Calculated properties

Within r2SCAN+rVV10, cubic RuZrSb (F-43m, cubic) is found to have a volume of 20.8 Å³/atom.

Within the study of adsorption in HSE06+D4 (starting from r2SCAN+rVV10's structures), the (010) surface of monoclinic MoLuO4 (C2/c, monoclinic) is found to have an adsorption energy of H2O by HSE06+D4 of -1.01 eV.